PBEsol predicts that tetragonal InV2 (No. 139) (-1.5% uniaxial strain along [001]) has an electron-phonon resistivity at 300 K of 16 micro-ohm cm.